DFT results

1. antimony(III) selenide (Pnma), 2D sheet, 2-layer-thick film: r²SCAN+D3(BJ) computed direct band gap 1.120 eV; vs measured: bulk Sb2Se3 (orthorhombic, Pnma): smallest direct gap 1.17 eV (298 K)
2. Sb4Se3Te3 (Pm), sheet, 2 layers: r²SCAN+D3(BJ) (remark: doubtful) E_vac − E_CBM 4.8 eV
3. AlSb (F-43m), (110) surface, 8.7 Å film: PBEsol ionization potential 4.9 eV; vs measured: ionisation energy 5.15 eV (single crystal, (110) face, photoelectric threshold)
4. TiMoN2 (P-6m2), (11-20) surface, 5.7 Å film: LDA WF 4.3 eV
5. zinc-blende SiGe (F-43m), (110) surface, 9.8 Å film, hydrogen-capped: PBE surface energy referenced to the bulk and molecular H2 0.235 J m-2
6. Ga3AlAs4 (Cm), (010) surface, 8.2 Å film: AM05 ionization potential 5.0 eV
7. ordered InTe0.5Se0.5 (C2/m), 2D sheet, 2-layer-thick film: r²SCAN+D3(BJ) (remark: doubtful: two programs disagree under rev-vdW-DF2) CBM effective mass 0.40 m₀
8. Ag8OF3 (P-3m1): r2SCAN crystal density 8.813 g/cm^3, ⟨dNN⟩ 2.384 Å, cell parameter a 6.095 Å, c-axis length 5.481 Å, average bond length from F to its 6 closest atoms 2.434 Å, average bond length from O to its 6 closest atoms 2.345 Å
9. (11-20) WAlN2 surface (P3m1), 5.9 Å thick film: PBEsol surface energy γ 1.5 J m-2
10. BiVC2 (P63mc), sheet, 2 layers: PBE+D3(BJ) cleaving energy 0.6 J m-2
11. SrGaSnH (P3m1), point defect P(Sn), 1 in every 9 substituted: PBE computed E_gap (HOMO-LUMO) 0.000 eV
12. FeB-type TiSi (Pnma): PET-OMAD-S (machine-learned potential) ΔEf -0.9 eV per atom; vs measured: formation enthalpy -159 kJ/mol
13. wurtzite AlN (P63mc), neutral N interstitial, 36-atom cell: mBJ (remark: doubtful) computed maximum gap around the Fermi energy 1.836 eV; vs measured: undoped AlN (wurtzite, P63mc): band gap 6.2 eV (298 K)
14. Pt3SSe5 (Cm), 2D sheet, 2-layer-thick film: LDA (remark: doubtful) E_vac − E_CBM 4.7 eV
15. (001) MnP-type vanadium monosulfide surface, 8.6 Å thick film: PBEsol density of electronic states g(E) within roughly 0.2 eV on either side of the Fermi level 0.895 states/eV per atom
16. (110) α-LiBi surface, 14.2 Å thick film: optB86b-vdW density of electronic states g(E) within roughly 0.2 eV on either side of the Fermi level 0.430 states/eV per atom
17. NbW2S5Se (Cm), 2D sheet, 2-layer-thick film: MS2 density of electronic states g(E) within roughly 0.2 eV on either side of the Fermi level 0.393 states/eV per atom
18. (111) fcc tin surface, 8.2 Å thick film: r2SCAN density of electronic states g(E) within roughly 0.2 eV on either side of the Fermi level 0.435 states/eV per atom
19. 2H-lead diiodide (P-3m1), 2D sheet, layer count 1: PBE+D3(BJ) E_vac − E_CBM 3.7 eV
20. cobalt metavanadate (C2/m), point defect Ti(V), 1 in every 6 substituted: PBEsol (remark: doubtful) net spin magnetization integrated over the cell 10 Bohr magnetons, maximum atom-resolved spin moment 2.474 Bohr magnetons
21. trigonal Te (P3121), (0001) surface, 15.9 Å film: PBEsol WF 4.5 eV; vs measured: Te (P3121): work function 5 eV (photoelectric)
22. (110) bcc indium surface, 13.2 Å thick film: LDA computed bandgap 0.0 eV; vs measured: bulk In (I4/mmm): band gap 0 eV (a metal, no gap)
23. TiHfCN (R3m): r2SCAN density of electronic states g(E) within roughly 0.4 eV on either side of the Fermi level 0.276 states/eV per atom
24. AgSO3F (C2/m), sheet, 2 layers: HSE06@PBE computed bandgap 3.9 eV